Simulation summary

Calculations on bismuth chromite (BiCrO3) (R3c, rhombohedral) with r²SCAN, at 0 K, by one route yield a Psp of 78.2 μC/cm².
With r²SCAN, at 0 K, by one route, we obtain for NaAcGeS4 (P21, monoclinic) a Psp of 2.5 μC/cm².
Calculations on LiUSiO5 (Pnma, orthorhombic) with r²SCAN, at 0 K, by one route yield a Psp of 0.0 μC/cm².
With r²SCAN+rVV10, at 0 K, by one route, we obtain for CdSnF4 (Aem2, orthorhombic) a Psp of 43.9 μC/cm².
Calculations on BaSrNb2O7 (Cmc21, orthorhombic) with r²SCAN, at 0 K, by one route yield a Psp of 31.9 μC/cm².
With r²SCAN+rVV10, at 0 K, by one route, we obtain for KNbSe2 (P63mc) a Psp of 0.7 μC/cm².
With r²SCAN, at 0 K, by one route, we obtain for HgCd3P2I2 (P21, monoclinic) a Psp of 5.4 μC/cm².
Calculations on LiPbF3 (R3c) with r²SCAN, at 0 K, by one route yield a Psp of 42.6 μC/cm².
Calculations on PbHg2I6 (P1) with optB86b-vdW, at 0 K, by one route yield a Psp of 23.9 μC/cm².
Calculations on SbNS2Cl6 (Immm) with r²SCAN+rVV10, at 0 K, by one route yield a Psp of 0.0 μC/cm².
With r²SCAN+rVV10, at 0 K, by one route, we obtain for Nb4O9I2 (Imm2) a Psp of 42.8 μC/cm².
With r²SCAN, at 0 K, by one route, we obtain for AgZnScSe3 (R3m) a Psp of 4.7 μC/cm².